Simulation summary

Q: What does GGA-PBEsol give for N2 O6 Sr4 Ta1 V1 (space group Amm2, orthorhombic)?
A: The 50th-percentile optical transition energy is 5.144 eV.

Task: estimate the r²SCAN+D3(BJ) result for Hf1 I2 O1 (space group R3m, rhombohedral) (at 1 GPa).
Answer: 50th-percentile optical transition energy 5.333 eV